{"formula": "low-density non-crystalline InGaZnO4 (mass density 5.53 g/cm³)", "case": "O atom (bonded to 2 In, 1 Ga and 1 Zn; 3.98 Å from the defect) at an O vacancy (charge +2; the missing O was bonded to 3 In and 1 Ga; nearest metals Ga at 2.1 Å, In at 2.4 Å, In at 2.4 Å, In at 2.6 Å and In at 3.1 Å)", "xc": "HSE06 on r²SCAN geometries", "remark": "such values missed their lab check; a learned potential made the glass", "¹⁷O quadrupolar coupling constant C_Q [MHz]": 2.88}